First-principles data

Crystal; Space group; System; Method; Vacuum work function [eV]
V₈Pt (101); I4/mmm; slab thickness = 11.4 Å; DFT-r2SCAN; 3.76
SrIr₂Ge₂ (100); I4/mmm; slab thickness = 6.3 Å; rVV10; 4.05